Simulation summary

| compound | symmetry | system | theory | remark | result |
|---|---|---|---|---|---|
| monoclinic gallium sesquioxide | - | missing O atom complexed with C replacing O, O sites: CN = 3 to Ga, d_avg = 1.91 Å, and CN = 4 to Ga, d_avg = 2.01 Å, M = 0 μB (q = 0), 1 μB (q = -1) | DD-r2SCAN | one charge is never the lowest (negative U); the host also self-traps holes; such values missed their lab check | E_em for hole capture at q = -1 (vertical, if radiative) 2.76 eV |
| GaN (gallium mononitride) | - | N self-interstitial complexed with As replacing N, net spin moment: 0 μB for charge +1, 1 μB for charge 0, metastable defect configuration for charge +1 | HSE06 | the pair isn't bound at some charges; such energies were too low in their lab check | classical (Franck-Condon) emission energy for radiative electron capture at charge +1 1.23 eV; vertical optical transition energy for electron ionization at q = 0 2.18 eV; E_em for hole capture at q = 0 (vertical, if radiative) 1.03 eV; vertical optical ionization energy, hole to the valence band, initial charge state +1 1.98 eV |
| bixbyite diindium trioxide | - | Hg replacing In, indium site having 6 oxygen neighbours, mean distance 2.19 Å, excess of spin-up over spin-down worth 1 μB at charge 0 and 0 μB at charge -1 | HSE06 | the host also self-traps holes; such energies were too low in their lab check | E_em for hole capture at q = -1 (vertical, if radiative) 0.78 eV; vertical optical ionization energy, hole to the valence band, initial charge state 0 2.44 eV |
| monoclinic hafnium(IV) oxide | - | missing O atom complexed with Al replacing Hf, oxygen site having 4 hafnium neighbours, mean distance 2.20 Å, excess of spin-up over spin-down worth 0 μB at charge -1 and 1 μB at charge -2 | DD-r2SCAN | the pair isn't bound at some charges; the host also self-traps holes; such values missed their lab check | E_em for hole capture at q = -2 (vertical, if radiative) 5.18 eV |
| 4H-SiC | P63mc | N on C's site next to a vacancy of C, on the hexagonal site of C and the quasi-cubic site of C, net spin 0 μB at charge +3 and 1 μB at charge +2, in a metastable form at charge +2 | HSE06 | the pair isn't bound at some charges; such energies were too low in their lab check | classical (Franck-Condon) emission energy for radiative electron capture at charge +3 1.41 eV; vertical optical transition energy for electron ionization at q = +2 2.60 eV; E_em for hole capture at q = +2 (vertical, if radiative) 0.54 eV; vertical optical ionization energy, hole to the valence band, initial charge state +3 1.73 eV |
| α-aluminum(III) oxide | R-3c | Co replacing Al, total magnetic moment 3 μB for q = -1 and 2 μB for q = -2 | HISS | such values missed their lab check | classical (Franck-Condon) emission energy for radiative electron capture at charge -1 0.91 eV; vertical optical transition energy for electron ionization at q = -2 3.24 eV; E_em for hole capture at q = -2 (vertical, if radiative) 6.21 eV; vertical optical ionization energy, hole to the valence band, initial charge state -1 8.53 eV |
| HfZrO4 (hafnium zirconate) | Pc | missing O atom complexed with Si replacing Hf, O site, 2 Hf + 1 Zr neighbours at a mean 2.11 Å, net moment 1 μB at charge -1 and 0 μB at charge -2 | HISS | it has rearranged away from the named sites; the host also self-traps holes; such values missed their lab check | E_em for hole capture at q = -2 (vertical, if radiative) 4.47 eV |
| rutile titanium(IV) oxide | P42/mnm | Mo replacing Ti, total magnetic moment 1 μB for q = +1 and 2 μB for q = 0 | HISS | depends on the cell's size; the host also self-traps holes; such values missed their lab check | E_em for hole capture at q = 0 (vertical, if radiative) 1.80 eV; vertical optical ionization energy, hole to the valence band, initial charge state +1 3.90 eV |